Computed values

Compound  Symmetry  System  Functional  Shear modulus (Hill average) [GPa]  Young's modulus (Hill average) [GPa]  Highest zone-centre vibration of the computed cell [cm⁻¹]  Energy relative to the P2/m order [meV/atom]  Poisson's ratio (Hill average)  Longitudinal speed of sound in a polycrystal [km/s]
Tl2ScYSe4  P-1, No. 2  P-1 ordering  PET-MAD-S 1.6 (machine-learned potential)  26.52  65.56  235.2  -2.604  0.236  3.453